[GGA-PBEsol] tetragonal diiron boride, Sb on the Fe site (Sb_Fe), 1 in 16: mean density of states in a window of roughly ±0.4 eV centred on E_F = 0.839 states/eV per atom, spin polarization ratio near the Fermi energy = -15.00 %, total spin moment per cell = 23.93 μ_B, largest local spin magnetic moment μ_spin = 1.930 μ_B
[r²SCAN] A15 Mo3Ge (Pm-3n), W substituting for Mo, 8.33% W: mean density of states in a window of roughly ±0.4 eV centred on E_F = 0.471 states/eV per atom